{"compound": "polar o-phase of Hf₀.₅Zr₀.₅O₂ (Pca2_1) with Si substituting 3.12% of the cations and 3.12% of the O sites left vacant without charge compensation", "system": "fully relaxed at zero stress, one Zr₁₆Hf₁₅SiO₆₂ special quasirandom structure, uniform switching path that exchanges the polar and spacer layers", "method": "r²SCAN", "remark": "not checked against measurements", "energy of the switched state referenced to the as-built state, dopants staying on the same sites [meV per formula unit]": 19.1, "switched charge density along c divided by two (Ps) [μC/cm2]": 50.3}
{"compound": "polar Pca2₁ phase of HfO₂ with 6.25 cat.% Ba and 12.5 cat.% Ta", "system": "fully relaxed at zero stress, one Hf₂₆Ta₄Ba₂O₆₄ special quasirandom structure, uniform switching path that exchanges the polar and spacer layers", "method": "LDA", "remark": "not checked against measurements", "energy of the switched state referenced to the as-built state, dopants staying on the same sites [meV per formula unit]": -0.6, "switched charge density along c divided by two (Ps) [μC/cm2]": 52.3}